Calculations on Tl₃SbS₄(010) (P-1) (Tl-terminated, with S beneath) with r²SCAN+rVV10 yield an isotropic part of the surface stress tensor (positive for tension) of 0.1 N/m.
With r²SCAN+rVV10, we obtain for C₇H₅LaO₇S(100) (P-1) (terminated by H (out of 4 H), with H, O, O, O, C, 3 H (out of 4 H) and LaO beneath) an isotropic part of the surface stress tensor (positive for tension) of 0.4 N/m.
With r2SCAN meta-GGA, we obtain for PTO(011) (P2₁/m) (Pb-terminated, with O beneath) an isotropic part of the surface stress tensor (positive for tension) of 0.3 N/m.
With r2SCAN meta-GGA, we obtain for Ca₂AuSi₂(20-1) (C2/m) (Si-terminated, with Ca beneath) an isotropic part of the surface stress tensor (positive for tension) of 1.0 N/m.